At the r²SCAN+SOC level, the Ag_{Nb} defect in NbS (P3m1, No. 156) (1/18 substitution) (remark: doubtful: it includes the strain energy of another functional's geometry) shows a substitutional energy of 1.96 eV. At the r2SCAN level, the H_{O} defect in cubic CeO2 (1/32 substitution) shows a substitutional energy of 3.51 eV. According to HSE06, the F_{B} defect in α-MoB2 (P6/mmm, No. 191) (1/16 substitution) has a substitutional energy of 1.91 eV. At the HSE06 level, the Sr_{Ba} defect in Ba2MgUO6 (Fm-3m, No. 225) (1/8 substitution) (remark: doubtful: it includes the strain energy of another functional's geometry) shows a substitutional energy of 0.25 eV.